DFT results

At the r²SCAN+U level, NiTeO2 [No. 1] shows an avg. Bader charge (Ni) of 1.17 e, an avg. Bader charge (Te) of 1.28 e and an avg. Bader charge (O) of -1.22 e.
At the DFT-r2SCAN level, Sr2Au4Al3Sn [P-4m2] shows an avg. Bader charge (Sr) of 1.43 e, an avg. Bader charge (Au) of -1.88 e, an avg. Bader charge (Al) of 1.49 e and an avg. Bader charge (Sn) of 0.20 e.
According to DFT-r2SCAN, EuMg5As4 [No. 164] has an avg. Bader charge (Eu) of 1.38 e, an avg. Bader charge (Mg) of 1.61 e and an avg. Bader charge (As) of -2.35 e.
According to DFT-r2SCAN, NiRh4In5 [No. 123] has an avg. Bader charge (Ni) of -0.35 e, an avg. Bader charge (Rh) of -0.69 e and an avg. Bader charge (In) of 0.62 e.